Simulation summary

Q: What does r2SCAN meta-GGA give for a-SiO2 with one OH per six Si and one extra Al atom (q = +1, ensemble mean over amorphous models, lowest-energy site in each) (remark: this method missed its lab check; the glass is a bond-switching model)?
A: The dNN of Al is 1.60 Å.

Task: estimate the r²SCAN with semicore states result for a Zn atom (bonded to 4 O at 1.89 to 2.06 Å) in a-InGaZnO4 (cooling rate 3 K/ps) (melt-quench model no. 1, without defects) (remark: such values missed their lab check; a learned potential made the glass).
Answer: C_Q (e²qQ/h) of ⁶⁷Zn -24.3 MHz